r2SCAN molecular dynamics run on Si(100)-(2×1), with one Cl on each dimer atom, one impact of a neutral 35 eV Ar atom, incident along the normal, aimed at a point 0.1 Å from the highest atom, which is Cl, on a line that passes 0.10 Å from Cl 1.9 Å above the top and 0.67 Å from Si at the top, slab at 0 K, depths below the host's highest atom, negative above it (remark: one trajectory, not a mean) finished: gain in potential energy (at 66 fs) = 14.79 eV, gain in potential energy (at 105.4 fs) = 24.29 eV, gain in potential energy (at 147.4 fs) = 26.78 eV, gain in potential energy (at 189.4 fs) = 22.21 eV, gain in potential energy (at 228.4 fs) = 21.04 eV, gain in potential energy (at 270.4 fs) = 21.92 eV